First-principles data

monoclinic chromium vanadium molybdenum oxide CrV3MoO12 (C2); r2SCAN+U; ΔEf -2.19 eV per atom
Li7AlNb2O10 (P-1), (1-13) surface; r2SCAN; γ_surf 0.92 J m⁻²
triclinic Al7Ga8Zn2Cu15Te32 (P1), no spin; HSEsol; calculated bandgap 1.60 eV
monoclinic thallium cobalt oxide TlCo3O6 (C2/m); r2SCAN; V/N 11.3 Å³ per atom
CrPdO2 delafossite; r2SCAN; G 72 GPa; elastic modulus (E) 192 GPa
hexagonal titanium gallium boride Ti9Ga4B12 (P-6m2); r2SCAN; ΔEf -0.91 eV per atom
triclinic VO3H (P-1); r2SCAN+U+rVV10; magnetization M 0.00 Bohr magnetons per atom
Li3VO4 (Pmn21); PBEsol; ΔEf -2.40 eV per atom
monoclinic Sb2Si2O7 (C2/m), (010) slab; r2SCAN (remark: perhaps lowered by a distortion); γ_surf 0.15 J m⁻²
MnP-type WP; LDA; G 134 GPa; elastic modulus (E) 341 GPa
Zr4TlC3Sb (R3m); r2SCAN; V/N 17.1 Å³ per atom
TbCu4Cd (F-43m), (331) surface; r2SCAN; γ_surf 1.58 J m⁻²
monoclinic Sr3CuO6 (P21/c), (100) slab; r2SCAN+U+rVV10; VBM depth below vacuum 4.60 eV
orthorhombic titanium sulfide Ti20S21 (Pmm2); r2SCAN+rVV10; exfoliation energy normalised by in-plane area 34.3 meV/Å²; non-dispersion part of the exfoliation energy 10.2 meV/Å²
Al4Nb3O14 (P-1); HSE06; calculated Eg^dir 4.08 eV
orthorhombic molybdenum osmium boride MoOsB4 (Pmm2), (110) slab; r2SCAN; r2SCAN-calculated adsorption energy E_ads for H2O -0.75 eV
hexagonal Li-Ni-Sn compound LiNiSn (P63/mmc), (0001) slab; PET-MAD, on structures that it relaxed and DFT didn't (remark: on (0001), next to Ni); MLIP activation barrier Ea for H2 dissociation from the gas phase at MLIP-optimized geometries 0.21 eV; MLIP energy of adjacent coadsorbed H2 fragments (MLIP-relaxed structures) -0.06 eV
monoclinic Zr14O3N13 (Pm); PBEsol; ΔEf -2.08 eV per atom
triclinic BiSb2AsO6 (P-1); r2SCAN; bulk modulus 26 GPa
rhombohedral potassium scandium sulfide K13Sc24S40 (R-3m); r2SCAN+rVV10; magnetization M 0.00 Bohr magnetons per atom
cubic calcium iridium arsenide Ca4Ir7As6 (Im-3m); r2SCAN; G 77 GPa; elastic modulus (E) 196 GPa
trigonal Li-Pt-Cu compound LiPt3Cu (P3m1); r2SCAN; magnetization M 0.00 Bohr magnetons per atom
cubic vanadium manganese iron silicide VMnFeSi (F-43m); r2SCANh; calculated Eg^dir 0.75 eV; density 7.34 g/cm3; energy relative to competing phases 157 meV atom⁻¹
CaPb2MgTe2O12 (I41md); r2SCAN+rVV10; V/N 12.6 Å³ per atom